hafnium tin oxide HfSnO4 (Cmmm) by r2SCAN → optical dielectric constant calculated with r2SCAN 4.17